First-principles data

ordered TlI<sub>1.5</sub>Br<sub>0.5</sub> (space group Cmcm) | r2SCAN+rVV10 | mass per unit volume: 5.83 g/cm^3 | cohesive energy per atom: 2.27 eV/atom
ScP<sub>2</sub>O<sub>6</sub>F (space group I-42d) | r²SCAN | volume: 14 Å^3/atom
MgInCl3 (space group R-3c) | r2SCAN+rVV10 | volume: 24 Å^3/atom
BaThTe<sub>4</sub> (space group Cmcm) | r2SCAN+rVV10 | net magnetic moment μ: 0.0 μ_B/atom